Simulation summary

Cu substituting for Ni (site 2 of 2) in Ni3GeS2Se2 (C2) (1 in 12) was studied in DFT (r2SCAN), where its lattice constant a equals 11.77 Å, its b equals 5.243 Å, its c equals 5.257 Å, its average bond length at the dopant site (4 nearest neighbors) equals 2.315 Å and its relative change in volume per atom equals 0.668 %.
LuLi3Ag2 (C2/m) was studied in DFT (r2SCAN) (remark: doubtful), where its lattice constant a equals 10.34 Å, its b equals 3.422 Å and its mean separation ⟨d⟩ between silver and its 12 closest neighbors equals 2.984 Å.